{"formula": "In4P3Cl3", "sg": "P-1", "case": "ε_biax = -1% in the (001) plane", "xc": "PBE+D3(BJ)", "maximum first-shell bond length around chlorine [Å]": 2.847, "strain along the (001) plane normal [%]": 0.646}
{"formula": "cesium strontium chloride", "sg": "Cmcm", "xc": "PBEsol", "maximum first-shell bond length around chlorine [Å]": 2.891}
{"formula": "cesium trichlorocuprate(II)", "sg": "C222_1", "case": "ε_biax = -1% in the (001) plane", "xc": "PBEsol", "maximum first-shell bond length around chlorine [Å]": 2.346, "strain along the (001) plane normal [%]": 0.428}
{"formula": "GeSiAs2Cl2", "sg": "C2", "case": "ε_biax = +0.75% in the (001) plane", "xc": "PBE+D3(BJ)", "maximum first-shell bond length around chlorine [Å]": 2.093, "strain along the (001) plane normal [%]": -0.887}
{"formula": "Na3Li3Cl4I2", "sg": "P2/m", "case": "-3% biaxial strain in the (100) plane", "xc": "PBEsol", "maximum first-shell bond length around chlorine [Å]": 2.875, "strain along the (100) plane normal [%]": 2.229}
{"formula": "Ag5Cl3I2", "sg": "Immm", "case": "ε_biax = +1% in the (001) plane", "xc": "PBEsol", "maximum first-shell bond length around chlorine [Å]": 2.888, "strain along the (001) plane normal [%]": -1.346}
{"formula": "Tl2ClI", "sg": "Amm2", "case": "-4.5% uniaxial strain along [100]", "xc": "PBEsol", "maximum first-shell bond length around chlorine [Å]": 2.917, "⟨ε⊥⟩ [%]": 1.816}
{"formula": "ferric oxychloride", "sg": "P2/c", "case": "+1% uniaxial strain parallel to [100]", "xc": "rev-vdW-DF2", "maximum first-shell bond length around chlorine [Å]": 2.350, "⟨ε⊥⟩ [%]": -0.349}
{"formula": "barium chloride", "sg": "Pnma", "case": "ε_biax = -2.25% in the (100) plane", "xc": "PBEsol", "maximum first-shell bond length around chlorine [Å]": 3.805, "strain along the (100) plane normal [%]": 2.300}
{"formula": "FeNiCl4", "sg": "C2/m", "case": "-1.6% uniaxial strain parallel to [010]", "xc": "rev-vdW-DF2", "maximum first-shell bond length around chlorine [Å]": 2.436, "⟨ε⊥⟩ [%]": 0.439}
{"formula": "Mg2ZnCl6", "sg": "C2/m", "case": "ε_biax = -2% in the (001) plane", "xc": "PBE+D3(BJ)", "maximum first-shell bond length around chlorine [Å]": 2.477, "strain along the (001) plane normal [%]": 1.237}
{"formula": "ScTaSb2Cl2", "sg": "P2/m", "case": "under 8 GPa", "xc": "PBE+D3(BJ)", "maximum first-shell bond length around chlorine [Å]": 2.500, "volumetric change [%]": -12.55}